Computed values

r²SCAN gives Na$_3$W$_2$Mo$_2$O$_{13}$ (space group I4/mmm) a density of 5.77 g/cm³, an energy relative to competing phases of 59 meV atom⁻¹, a crystal binding energy relative to isolated atoms of 5.57 eV per atom and a density of states at the Fermi level of 0.08 per eV per atom.
r²SCAN gives Fe$_2$WAl (space group Fm$\bar{3}$m) a density of 10.50 g/cm³, a crystal binding energy relative to isolated atoms of 5.33 eV per atom and a density of states at the Fermi level of 0.36 per eV per atom.
r²SCAN predicts that RhBC2N2 (space group P-4m2) has a density of 5.28 g/cm³, an energy relative to competing phases of 472 meV atom⁻¹, a crystal binding energy relative to isolated atoms of 6.06 eV per atom and a density of states at the Fermi level of 0.01 per eV per atom.
HSEsol gives Rb2LiP (space group Cmcm) a cell volume per atom of 30.7 A^3/atom.
r²SCAN+U predicts that Rb$_2$Fe$_4$O$_7$ (space group P$\bar{3}$1m) has a ΔE$_f$ of -1.73 eV per atom.
PBE gives LaGd$_2$FeC (space group Pnma) a density of 7.77 g/cm³, an energy relative to competing phases of 226 meV atom⁻¹, a crystal binding energy relative to isolated atoms of 4.81 eV per atom and a density of states at the Fermi level of 1.07 per eV per atom.
r²SCAN gives Hf$_2$CH (space group P3m1) a B$_0$ of 179 GPa.
r²SCAN gives La$_2$BeCrO$_6$ (space group Fm$\bar{3}$m) a maximum local magnetic moment of 1.59 μB and a magnetic polarization J of 0.00 T.
r²SCAN gives LiTiMnH6 (space group P63mc) (no spin) a ΔE$_f$ of -0.27 eV per atom.
r²SCAN+rVV10 gives IrSi$_3$As$_3$ (space group Cm) a density of 6.46 g/cm³, an energy relative to competing phases of -30 meV atom⁻¹ and a crystal binding energy relative to isolated atoms of 4.81 eV per atom.
r²SCAN predicts that Na$_3$LaI$_6$ (space group C2) has an ε$_∞$ (r2SCAN) of 3.48.
PBE predicts that MoRuGe (space group F$\bar{4}$3m) has a cell volume per atom of 17.0 A^3/atom.
PBE gives Na$_2$CoO$_3$ (space group Cmc2$_1$) a density of 2.91 g/cm³, an energy relative to competing phases of 9 meV atom⁻¹ and a crystal binding energy relative to isolated atoms of 4.02 eV per atom.
PBE gives YMgCu (space group P$\bar{6}$2m) a magnetization M of 0.00 μB per atom.
r²SCAN+U gives CsNiFeF$_6$ (space group Imma) a cell volume per atom of 15.5 A^3/atom.
PBE gives PbSi2O5 (space group Pmn21) a calculated minimum direct energy gap of 3.58 eV.
PBE predicts that Cs3MnS4 (space group I-43m) has a calculated E$_g$ of 0.89 eV.
r²SCAN predicts that Li$_3$BiF$_6$ (space group Pmn2$_1$) has a density of 5.16 g/cm³, an energy relative to competing phases of 39 meV atom⁻¹ and a crystal binding energy relative to isolated atoms of 4.14 eV per atom.
r²SCAN predicts that Cs$_6$NaSbTe (space group P$\bar{6}$) has a cell volume per atom of 61.4 A^3/atom.
r²SCAN+U+rVV10 fit to orders predicts that TlMoCl$_6$ (space group R3) (transition: Néel) has a paramagnetic Curie temperature θ$_p$ by total-energy mapping of magnetic orders of -120 K.
PBE gives SmScSb (space group I4/mmm) (remark: 4f moments left out) a magnetization M of 0.00 μB per atom.
BEEF-vdW gives Li$_3$SmTl$_4$ (space group Cmcm) (compare: mixture) a formation energy calculated with the BEEF-vdW functional of -0.198 eV per atom, a Bayesian error estimate for the energy of formation (BEEF-vdW) of 0.118 eV per atom, a spread in the energy relative to the mixture of competing phases of 14 meV atom⁻¹ and a fraction of the ensemble in which it is lower in energy than the mixture of competing phases of 27 %.
time-dependent LDA gives UMo$_4$Ir$_{15}$ (space group R$\bar{3}$m) a main EELS peak energy (TDDFT) of 30.9 eV.
r²SCAN gives EuHf(BO3)2 (space group R-3) a density of 6.15 g/cm³, an energy relative to competing phases of -9 meV atom⁻¹ and a crystal binding energy relative to isolated atoms of 6.96 eV per atom.
r²SCAN+U gives NiCrAc$_2$O$_6$ (space group I4/mmm) a maximum local magnetic moment of 1.74 μB, a magnetic polarization J of 0.38 T and an E(lowest non-FM order) − E(FM) of 17 meV per magnetic atom.
r²SCAN+rVV10 predicts that RbMoS$_2$ (space group P$\bar{1}$) has a G-modulus of 45 GPa and an E-modulus of 112 GPa.
r²SCAN gives Ca5La3As6 (space group R3) a ΔE$_f$ of -1.49 eV per atom.
r²SCAN predicts that K$_6$BiSb (space group Fm$\bar{3}$m) has a density of 2.87 g/cm³, an energy relative to competing phases of 185 meV atom⁻¹, a crystal binding energy relative to isolated atoms of 1.59 eV per atom and a density of states at the Fermi level of 0.09 per eV per atom.
r²SCAN predicts that LiBF$_4$ (space group F222) has a ΔE$_f$ of -3.15 eV per atom. Experimentally, LiBF4 (P3121) has a formation enthalpy of -1876 kJ/mol (298 K).
r²SCAN+rVV10 with independent particles and HSE06's gap, at long wavelengths predicts that SrAg2SiS4 (space group I-42m) (gap: HSE06, wavelength: 589, thickness: 500) has an index of refraction n(λ → ∞) at the independent-particle level of 2.39 and a Δn(ω→0) in the IPA of 0.179.
r²SCAN gives CaCO$_3$ (space group P2$_1$/m) a magnetization M of 0.00 μB per atom.
r²SCAN+U gives Ni$_{12}$Fe$_{11}$TiO$_{32}$ (space group R$\bar{3}$m) a ΔE$_f$ of -1.56 eV per atom.